Computed values

Within r2SCAN+rVV10, Na3Sr2YbBiAs2 in Amm2, orthorhombic is found to have a L* of 65, an a* value of -2, a CIE 1976 b* coordinate of -6 and a CIELAB chroma of 6.

Within r²SCAN, GaTi2V2S8 in Imm2, orthorhombic is found to have a logarithmic volume derivative of the magnetic moment of 0.24 and an inverse volume compressibility of 70.2 GPa.